Calculated properties

Task: estimate the r²SCAN result for Zn₂₄Cr₇UN₃₂ (zinc chromium uranium nitride) in Cm, monoclinic.
Answer: crystallographic density D_x 5.91 g/cm³, energy above the lowest-energy combination of other phases 33 meV/atom and E_coh per atom 3.69 eV/atom

Q: What does r2SCAN+rVV10 give for LiAlC (lithium aluminum carbide) in R-3m, rhombohedral?
A: The crystallographic density D_x is 2.05 g/cm³, the energy above the lowest-energy combination of other phases is 106 meV/atom and the E_coh per atom is 4.49 eV/atom.

Q: What does r²SCAN give for Hf₄Ni₃Pd₉ intermetallic in P-6m2, hexagonal?
A: The crystallographic density D_x is 12.74 g/cm³, the energy above the lowest-energy combination of other phases is 38 meV/atom, the E_coh per atom is 5.52 eV/atom and the density of states at the Fermi level is 0.15 per eV per atom.

Task: estimate the r²SCAN result for Ni₅CuP₄ (nickel copper phosphide) in I-4m2, tetragonal.
Answer: crystallographic density D_x 5.93 g/cm³, energy above the lowest-energy combination of other phases 60 meV/atom, E_coh per atom 4.46 eV/atom and density of states at the Fermi level 0.61 per eV per atom